## SiO₂ on (111) silicon, Si atom (bonded to 4 Si at 2.36 to 2.43 Å; 2.6 Å from the defect's centre; 1.5 Å into the Si from the interface) at interstitial H (charge -1; 0.5 Å into the amorphous SiO2 from the interface) in a stack
HSE06 ΔSCF results
remark: atoms' shifts narrowly missed their lab check; one small model of the interface; the frozen core made Si's shifts 12% too large in test molecules
core-level Si 2p binding-energy shift (relative to the mean line inside the Si without the defect): -0.99 eV